We ran B2GP-PLYP-D3(BJ)//ωB97X-D3(BJ) on CF3CF⁺ formation from gas-phase CF3CHF (e⁻ + CF3CHF → CF3CF⁺ + H + 2e⁻) (parent molecule: 1,2,2,2-tetrafluoroethyl radical) (remark: not checked against measurements) and found that its thermodynamic threshold energy at 0 K is 14.49 eV.

When the gas-phase ion-pair formation e⁻ + SbCl2 → SbCl⁺ + Cl⁻ + e⁻ is calculated with r2SCAN-D4//ωB97X-D3(BJ) (remark: not checked against measurements), the thermodynamic threshold energy at 0 K is 8.17 eV.